Zr₈N₂O₃ in #12 by r2SCAN meta-GGA => ΔEf -1.94 eV atom⁻¹